First-principles data

LaIrGe3 (100) surface (space group I4mm, #107), 4.5 Å film
functional: rev-vdW-DF2
WF: 4.24 eV